DFT results

The reaction Ge2H6(g) → GeH3* + GeH3* (dissociative adsorption) at two neighbouring rebonded atoms at a step's foot (bare Si and bare Si) on otherwise H-covered Si(001)-2×1 with rebonded SB steps (4.73 nm² cell) was studied in HSE06-D3(BJ)//r²SCAN+rVV10 (remark: not checked against measurements; other bonds change too; the product isn't quite the equation's), where its reaction energy relative to the separated reactants equals -1.62 eV.

Within transition-state theory on r²SCAN+rVV10, the reaction P=O + NH3 → P(NH2)-OH of one molecule with one P=O bond in amorphous Si₂₈B₆P₄O₇₅ (BPSG, 3 B : 2 P : 14 Si) (representative site with d(P=O) = 1.45 Å, nearest-neighbour O at 1.45, 1.56, 1.56 and 1.58 Å from the attacked P, =O atom bound to 1 P) (remark: not checked against measurements; the glass is a bond-switching model; other bonds change too; may be several orders of magnitude too high; includes the molecule's move from another atom, where it may react more easily; no tunnelling or back reaction) is found to have a log10 rate coefficient (s⁻¹, molecule already at the bond, 25 °C) of -8.4.

a polar o-phase (Pca21) ZrO₂ (001) film with 6 layers of metal ions and vacuum on both sides (polar axis along c, 3 H₂O adsorbed on each surface and 1 H⁺ transferred from the positive to the negative surface per 27 Å² cell) was studied in HSE06 on r²SCAN+rVV10 geometries (remark: this method missed its lab check; some molecules are loosely bound and turn easily; sensitive to the arrangement of H; the k-mesh can miss a band edge), where its ionization energy (IE) from the bulk VBM at the face with positive polarization charge equals 7.14 eV and its ionisation energy I from bulk Ev at the surface with negative bound charge equals 6.13 eV.

An O atom (bonded to 2 Ga and 1 Zn at 1.82 to 2.02 Å) in amorphous InGaZnO_x (In/Ga/Zn molar ratio 1/3/2) (non-defective cell, melt-quench realization 2) was studied in r²SCAN (remark: such values missed their lab check; a learned potential made the glass), where its oxygen-17 quadrupolar coupling C_Q equals 4.71 MHz and its quadrupole asymmetry parameter η equals 0.57.

Within harmonic transition-state theory on rev-vdW-DF2, the step in which adsorbed CH₃CH(CH₃)O and adsorbed NH₃ react to give adsorbed CH₃CH(CH₃)OH and adsorbed NH₂ on N/Ti-terminated TiN(100) (remark: this method missed its lab check on barriers; the saddle has no imaginary mode on a rigid slab) is found to have a log10 of the forward rate constant in site⁻¹ s⁻¹ at 200 °C and unit coverages of 2.5, a log10 of the forward rate constant in site⁻¹ s⁻¹ at 300 °C and unit coverages of 4.4 and a log10 of the forward rate constant in site⁻¹ s⁻¹ at 400 °C and unit coverages of 5.8.

Within harmonic transition-state theory on rev-vdW-DF2, decomposition of adsorbed Al(CH₃)₂F to adsorbed Al(CH₃)F and adsorbed CH₃ on Al/Ni-terminated NiAl(110) (remark: this method missed its lab check on barriers) is found to have a log10 k_fwd (s⁻¹) at 200 °C of 9.7, a log10 k_fwd (s⁻¹) at 300 °C of 10.2, a log10 k_fwd (s⁻¹) at 400 °C of 10.5, a log10 of the reverse rate constant in s⁻¹ at 300 °C, per site at unit coverages of 11.0 and a log10 γ at 300 °C, γ = reaction probability per gas-surface collision of 0.0.

the reaction Ir(cod)* + O* → Ir(cyclo[CCH2CH2CHCHCH2CH2CH])* + OH* on Ir(211) (cod: 1,5-cyclooctadiene) was studied in harmonic transition-state theory on optB88-vdW//rev-vdW-DF2 (remark: the same calculation in rev-vdW-DF2 missed its lab check on barriers), where its log10 of the forward rate constant in site⁻¹ s⁻¹ at 200 °C and unit coverages equals 1.2, its log10 of the forward rate constant in site⁻¹ s⁻¹ at 300 °C and unit coverages equals 3.3, its log10 of the forward rate constant in site⁻¹ s⁻¹ at 400 °C and unit coverages equals 4.7 and its log10 of the reverse rate constant in s⁻¹ at 300 °C, per site at unit coverages equals 1.3.

Within HSE, a Ni substitutional on In in bixbyite diindium trioxide (charge -1, spin 1, on the In site with 6 O at a mean 2.18 Å, about S6 symmetry, nucleus: In with 6 O at 2.17 to 2.19 Å, 5.08 Å from the atom with the most spin, mean of 6 alike) (remark: the isotropic part lacks core polarization) is found to have a principal ¹¹⁵In hyperfine coupling constant of smallest magnitude of -0.36 MHz, a ¹¹⁵In A-tensor principal component (middle in magnitude) of -0.65 MHz and a largest-magnitude principal value of the ¹¹⁵In hyperfine tensor of -0.72 MHz.

the gas-phase reaction Al(CH3CH(CH3)O)Cl2 → AlHCl2 + CH3C(CH3)O was studied in r²SCAN+rVV10//PBE0-D3(BJ) (remark: the same calculation in ωB97M-V missed its lab check on main-group barriers; the saddle lies below the separated products), where its enthalpy barrier at 298 K for one step equals 102.2 kJ/mol.

Within GGA-PBEsol, Nb_4 cluster on 1L-MoS₂ (putative global minimum, unreacted with the surface) (remark: the same calculation in r2SCAN+rVV10 missed its lab check; rests on an intact structure that is metastable against reacting with the surface) is found to have an average adatom–adatom binding energy per atom of the cluster, isolated-adatom reference (positive = attractive) of 2.08 eV, a reaction energy for cluster(N) → cluster(N−1) + isolated adatom, all adsorbed of 2.63 eV, a formation energy per atom with respect to bulk metal of 2.43 eV and an energy to split into supported clusters of 2 and 2 atoms of 3.08 eV.

Within HSE, N on O's site in amorphous In-Zn oxide (In:Zn = 2:1) (at an O site originally bonded to In at 2.04 Å, In at 2.05 Å, In at 2.11 Å, Fermi level at the conduction band minimum, against ½N2 and ½O2) (remark: a learned potential made the glass; not checked against measurements, and a related check on crystals missed; one site in one model) is found to have an energy required to form the defect in charge state -1 of 4.29 eV.

A surface Rh atom (bonded to H and 9 Rh; level with the adsorbate-free surface's top heavy atom; one of 4 alike) beside reacted SiH2(NMe2)2 (split into C4H12N2Si (on Rh) and 2 × H (on Rh)) on bare Rh(111) (coverage 1.01 per nm²) was studied in r²SCAN+rVV10 (remark: other products may be lower), where its bond length d(Rh-H) equals 1.88 Å, its length of the shortest rhodium–rhodium bond equals 2.63 Å and its largest bonded Rh–Rh distance equals 2.72 Å.

The reaction [C4H9S]* + MoCl5 → Cl* + [C4H9S]MoCl4 at a full inhibitor layer of butanethiol (bound by BuSH → C4H9S* + ½ H2; 6.1 per nm²) on bare (111) face of copper (10 Pa gas pressure, 1.48 nm² cell) was studied in transition-state theory on rev-vdW-DF2//r²SCAN+rVV10 (remark: not checked against measurements; a higher saddle may lie on the way; an inhibitor lifts off the surface, over an unknown barrier; from a constrained structure, not a true saddle; includes a rearrangement of the surface; the adsorbed precursor is ionized, so this holds only at about one per cell; the separated products may be too high; the top may be a constrained point on the way into the layer; with estimated vibrations), where its log10 of the net turnover frequency in s⁻¹ at 250 °C, neglecting competing reactions equals -16.6, its log10 of the net turnover frequency in s⁻¹ at 400 °C, neglecting competing reactions equals -13.0 and its log10 of the net turnover frequency in s⁻¹ at 550 °C, neglecting competing reactions equals -10.8.

A Ga vacancy defect adjacent to a Ge substitutional on Ga in monoclinic gallium sesquioxide (charge 0, spin 1, on the Ga site with 4 O at a mean 1.84 Å and the Ga site with 4 O at a mean 1.84 Å, about C2h symmetry, nucleus: Ga with 6 O at 1.92 to 2.11 Å, 3.47 Å from the atom with the most spin, mean of 2 alike) was studied in DD-PBE0 on HSE06 geometries, where its ⁶⁹Ga nuclear quadrupole coupling eQV_zz/h equals 13.0 MHz and its net unpaired spin inside the atomic Voronoi polyhedron equals -0.001 electrons.

wurtzite GaN ((0001) film at -1% biaxial strain, uniform polarization reversal through the layered hexagonal structure) was studied in DFT-LDA (remark: the same calculation in r2SCAN+rVV10 missed its lab check; real films switch at far lower fields), where its Ec,int from the path's maximum slope, forward direction equals 52.0 MV/cm and its ideal coercive field from the steepest point of the switching energy profile, backward equals 52.0 MV/cm.

Within ωB97M-V//ωB97X-D3(BJ), the gas-phase DEA pathway of SiCl₂(OH)₂ with SiCl₂(OH)⁻ as the ionic fragment and OH as the neutral fragment (remark: not checked against measurements) is found to have a thermochemical threshold at 0 K of 3.00 eV.